Simulation summary

A (11-20)-oriented surface of rhombohedral Ga₅P₃As₂ [R3m] (t_film = 7.9 Å) was studied in PBE0, where its VBM depth below vacuum equals 5.97 eV.
Within GGA-PBEsol, orthorhombic MgCdZn₂S₄ [Amm2] is found to have a calculated widest DOS gap near the Fermi level EF of 1.817 eV and a calculated E_gap (HOMO-LUMO) of 1.817 eV.
Within r2SCAN+D4, a neutral missing S atom (next to 3 Cd and 1 In) in a sheet of CdInAlS₄ (28-atom supercell) (remark: doubtful) is found to have a VBM depth below vacuum of 5.13 eV.
A (110)-oriented surface of tetragonal Hf₃TiC₂N₂ [P4mm] (t_film = 4.5 Å) was studied in r²SCAN, where its surface formation energy equals 1.78 J m-2.
Within LDA, a sheet of MoSeTe [P63mc] (1 layer) is found to have a formation energy from the elements of -0.45 eV per atom.
The (111) surface of antifluorite Rb2Se [Fm-3m] (4.6 Å film) was studied in MACE-MPA-0 (machine-learned potential), where its surface formation energy equals 0.14 J m-2.
A (110)-oriented surface of orthorhombic CoPt₂Cu [Pmmm] (t_film = 6.5 Å) was studied in GGA-PBEsol, where its near-Fermi-level density of states (DOS, window half-width ≈ 0.2 eV) equals 1.065 states/eV per atom and its largest on-site spin moment equals 2.050 μ_B.
The (11-20) surface of MgZnSe2 [R3m] (4.0 Å film) was studied in RPBE, where its electron affinity equals 3.18 eV.